compound, space group, case, theory, result
Nb2PdSi2, P4/mbm, -, r2SCAN, cell parameter a 6.415 Å; cell length c 3.679 Å; density 7.643 g/cm^3; ⟨dNN⟩ 2.470 Å; minimum nearest-neighbour distance 2.340 Å
ScInS3, Cc, "sulfur-site antimony (Sb_S) (next to 2 In and 1 Sc), substituted fraction x = 1/18", SevenNet-l3i5+D3(BJ) (machine-learned potential), substitutional energy 1.79 eV
YRhNiB2C, I-4m2, -, vdW-DF2, D(E) averaged from about 0.4 eV below to about 0.4 eV above EF 0.219 states/eV per atom
Ti5Cu2Ni, I4/mmm, -, r2SCAN, formation energy per atom -0.04 eV/atom